Simulation summary

Calculations on an O atom (of a hydroxyl; neighbours Ga at 1.93 Å (which has 4 O), Zn at 2.07 Å (4 O), Zn at 2.31 Å (5 O); H at 0.969 Å; 0.97 Å from the defect) at interstitial H (charge +1; as a hydroxyl; nearest metals Ga at 2.5 Å, Zn at 2.6 Å, Zn at 2.9 Å, Zn at 2.9 Å and Zn at 3.0 Å) in amorphous gallium-zinc oxide (1:5 Ga:Zn) with r2SCAN meta-GGA (remark: not checked against measurements; a learned potential made the glass; without the cell's charged background, about 0.2 eV higher per unit of positive charge; with the core hole its sign may differ) yield an initial-state O 1s binding-energy shift (relative to its element's mean in the defect-free film) of 1.42 eV and an initial-state O 1s binding-energy shift (relative to the same atom without the defect) of 1.87 eV.
With LAK on r2SCAN geometries, we obtain for a Ga atom (bonded to 5 O; 3.66 Å from the defect) at an O vacancy holding one H (charge -1; as H on metal; the missing O was bonded to 1 In and 2 Ga; nearest metals Ga at 1.6 Å, Ga at 2.0 Å, In at 2.2 Å, Ga at 3.3 Å and Ga at 3.3 Å) in amorphous indium-gallium oxide (1:5 In:Ga) (remark: such values missed their lab check; a learned potential made the glass; metals trap two of the electrons, and in HSE06 such forms are almost never as stable as charge +1) a quadrupole coupling C_Q of ⁷¹Ga of -12.4 MHz.
With r2SCAN+rVV10, we obtain for the reaction Si-Si + HBr → Si-Br + H-Si of one molecule with one Si-Si bond in amorphous hydrogenated silicon carbide (a-SiC:H) containing 42 at.% hydrogen (Si40C44H60 model) (at one 2.39 Å bond picked as typical, with the attacked Si bonded to 1 H, 2 C and 1 Si, and the leaving Si to 2 C and 2 Si at angles of 95°, 115° and 130° to the bond, with the molecule beside it, before it reacts) (remark: the glass is a bond-switching model) a Bader charge of the attacked Si of 2.02 e, a Bader charge of the leaving Si of 1.60 e, a Bader charge of the molecule's Br of -0.14 e and a Bader charge of the transferred H of 0.14 e.
Calculations on the reactant complex of the gas-phase protolysis Ti(N(CH3)2)3Cp + HCOOH → Ti(N(CH3)2)3(HCOO) + CpH (spin multiplicity 1) with r2SCAN-D4//ωB97X-D3(BJ) (remark: not checked against measurements) yield an enthalpy at 298 K relative to the separated reactants of -50.7 kJ/mol.
With rev-vdW-DF2, we obtain for a bilayer of H-WSTe (S-W-Te from the bottom) in AbA CaC stacking (sites lettered from the bottom, anions in capitals) (remark: not checked against measurements; rough, as the gap is nearly or fully closed) a valence band maximum relative to the vacuum above of -3.313 eV and a conduction band minimum relative to the vacuum above of -3.267 eV.
With ωB97M-V//ωB97X-D3(BJ), we obtain for the gas-phase reaction Al(CH3)2F + HF → Al(CH3)F2 + CH4 (remark: this method missed its lab check on activation energies) an activation enthalpy at 298 K (from separated reactants, singlet path) of -25.3 kJ/mol.
With r2SCAN meta-GGA, we obtain for an O atom (bonded to 3 Ga and 1 Zn; 3.19 Å from the defect) at interstitial H (charge -1; as a hydroxyl; nearest metals Zn at 2.5 Å, Ga at 2.5 Å, Zn at 2.6 Å, Ga at 2.8 Å and Ga at 3.0 Å) in amorphous gallium-zinc oxide (5:1 Ga:Zn) (remark: not checked against measurements; a learned potential made the glass; metals trap two of the electrons; without the cell's charged background, about 0.2 eV higher per unit of positive charge; with the core hole its sign may differ) an initial-state O 1s binding-energy shift (relative to its element's mean in the defect-free film) of -0.21 eV and an initial-state O 1s binding-energy shift (relative to the same atom without the defect) of -0.12 eV.
With PBEsol (partly with r2SCAN force constants) + T-matrix and Boltzmann transport, we obtain for Si on O's site in bixbyite In2O3 [Ia-3] (charge +4, Si relaxed off the site, like an interstitial beside a vacancy, no free-carrier scattering, 1e20 defects/cm³) (remark: the same calculation in r2SCAN missed its lab check on dopants that give free carriers; the defect's scattering is probably a little low) a lattice thermal conductivity at 200 K of 7.81 W/(m K), a lattice thermal conductivity at 400 K of 4.94 W/(m K) and a lattice thermal conductivity at 600 K of 3.84 W/(m K).